Simulation summary

DFT-HSE06 gives a (10-10) film of MgPd3Cu2 (about 7 Å thick ({211} on the underlying cubic axes)) a calculated band gap of 0.0 eV.